Calculated properties

r2SCAN meta-GGA gives a two-dimensional (2D) nanosheet of ordered In0.5Ga0.5Se (space group #156) (3-layer slab) (remark: doubtful) an electron affinity of 4.3 eV.
HSEsol gives the (1 0 0) surface plane of EuFCl (space group #129) (4.0 Å thick layer) an electron affinity of 1.9 eV.
DFT (PBEsol) gives the (010) surface of Ag2CdGeSe3Te (space group Cm) (8.4 Å film) an electron affinity of 4.5 eV.
HSE06 hybrid DFT predicts that the (1 0 0) surface plane of CsVSSe2 (space group #2) (10.9 Å thick layer) (remark: doubtful: this k-mesh is coarse for a metal) has an electron affinity of 4.0 eV.
DFT (PBEsol) predicts that the (1 0 0) surface plane of ordered Mg0.4Cd0.4Zn0.2S (space group #44) (4.0 Å thick layer) has an electron affinity of 3.6 eV.
HISS+SOC predicts that the (1 0 0) surface plane of SrMg2O3 (space group #71) (8.3 Å thick layer) has an electron affinity of 1.8 eV.
Experimentally, SnO2 (P42/mnm) has an electron affinity of 4.8 eV. r2SCAN+D3(BJ) gives the (0 0 1) surface plane of SnO2 (space group #62) (11.3 Å thick layer) an electron affinity of 6.4 eV.
r2SCAN+rVV10 predicts that a two-dimensional (2D) nanosheet of Sc2Se3 (space group #166) (2-layer slab) has an electron affinity of 4.9 eV.
HISS predicts that the (1 0 1) surface plane of La2Zr2O5Te2 (space group #139) (8.1 Å thick layer) has an electron affinity of 1.9 eV.
HSE06 hybrid DFT predicts that the (1 1 0) surface plane of TiIrO4 (space group #109) (9.3 Å thick layer) has an electron affinity of 6.6 eV.
DFT (PBEsol) gives the (11-20) surface of CsScGeBr6 (space group P312) (10.5 Å film) an electron affinity of 3.5 eV.
DFT (PBEsol) predicts that the (1 1 0) surface plane of β-Co2As2O7 (9.9 Å thick layer) (remark: doubtful: the cells may differ in a second way, such as a distortion that only some of them made, so their differences needn't come from the stated change) has an electron affinity of 5.6 eV.
rMS-RPBEl gives Se substituting for O in a sheet of Ge2O3 (1 in 18) (remark: doubtful) an electron affinity of 2.3 eV.
HSE12 predicts that the (1 0 0) surface plane of Pb4SnSe5 (space group #12) (6.2 Å thick layer) has an electron affinity of 3.8 eV.
r2SCAN meta-GGA gives a (11-20) slab of Ga4N3P (film thickness ~8 Å, plane indexed on the ordered lattice, Sb replacing the outermost P atoms) an electron affinity of 4.1 eV.
r2SCAN meta-GGA predicts that the (1 0 0) surface plane of MgAg2GeTe4 (space group #121) (12.7 Å thick layer) has an electron affinity of 5.2 eV.
HSE12s predicts that a two-dimensional (2D) nanosheet of RhClI2 has an electron affinity of 4.1 eV.
DFT (PBEsol) predicts that the (0001) surface plane of SrAg2S2 (space group #164) (6.9 Å thick layer) has an electron affinity of 3.6 eV.
SCAN+rVV10 predicts that a sheet of HfTiS4 (space group C2/m) (4 layers) has an electron affinity of 5.7 eV.
r2SCAN+D3(BJ) gives a two-dimensional (2D) nanosheet of PbCdBr2I2 (space group #12) (number of layers: 1) an electron affinity of 3.7 eV.
rVV10 predicts that a two-dimensional (2D) nanosheet of ordered Hf0.5Zr0.5SSe (space group #6) (2-layer slab) (remark: doubtful) has an electron affinity of 5.2 eV.
r2SCAN+D3(BJ)-ATM gives the (0 0 1) surface plane of K2UO4 (space group #139) (6.6 Å thick layer) an electron affinity of 1.9 eV.
DFT (PBEsol) gives a (010) slab of Ba3In2Bi4 (~7 Å thick, indexed on the ordered crystal's axes) an electron affinity of 3.2 eV.
vdW-DF-cx predicts that the (11-20) surface plane of KHBr2 (space group #194) (5.1 Å thick layer) has an electron affinity of 1.4 eV.
r2SCAN meta-GGA predicts that the (110) surface of La2NSeF (space group C2/m) (15.1 Å film) has an electron affinity of 2.0 eV.
HSE06@PBE gives the (010) surface of BaS2 (space group C2/c) (9.4 Å film) an electron affinity of 2.2 eV.
DFT (PBEsol) gives the (0 1 0) surface plane of Sr2UCu2S5 (space group #12) (7.8 Å thick layer) an electron affinity of 3.8 eV.
In experiments on GaP (cubic, F-43m), the electron affinity is 4 eV. DFT (PBEsol) predicts that the (11-20) surface plane of wurtzite GaP (space group #186) (5.7 Å thick layer) has an electron affinity of 4.6 eV.
HISS gives the (1 0 0) surface plane of SrO2 (space group #71) (14.7 Å thick layer) an electron affinity of 0.7 eV.
HSE06 hybrid DFT gives the (11-20) surface plane of Ge3SeTe2 (space group #156) (4.1 Å thick layer) an electron affinity of 3.9 eV.
HSE06 hybrid DFT gives the (100) surface of AgIn2PSe2 (space group I-4m2) (4.2 Å film) an electron affinity of 3.9 eV.
r2SCAN+D4 predicts that a two-dimensional (2D) nanosheet of In3Ga3Se4Te2 (space group #8) (2-layer slab) (remark: doubtful) has an electron affinity of 4.1 eV.